First-principles data

Formula & Space group & System & Theory & Calculated band gap [eV] \\
\hline
tetragonal Mg$_4$IrCu intermetallic & P4/mmm & - & r2SCAN+SOC & 0.00 \\
Y$_3$Au$_2$Zn$_3$ intermetallic & - & (010) film, ≈10-Å-thick layer with the outermost Y substituted by Gd, indices in the ordered crystal's lattice basis & HSE06 & 0.00 \\